Calculated properties

Task: estimate the hybrid DFT (HSE06) result for As vacancy in Ca4AsPO in I4mm (remark: further charges may be stable).
Answer: transition level above valence band (+3/+2) 0.20 eV, transition level below conduction band (+3/+2) 1.83 eV, transition level above valence band (+2/+1) 0.93 eV, transition level below conduction band (+2/+1) 1.10 eV, transition level above valence band (+1/0) 2.03 eV and transition level below conduction band (+1/0) 0.00 eV

Task: estimate the r2SCAN+rVV10 with HSE06 band edges result for Br at the S position (Br(S)) in Zn4P6S18 in C2/m (8j site at (0.08, 0.35, 0.34)).
Answer: transition level above valence band (+1/0) 1.45 eV, transition level below conduction band (+1/0) 1.31 eV, transition level above valence band (0/-1) 1.73 eV and transition level below conduction band (0/-1) 1.04 eV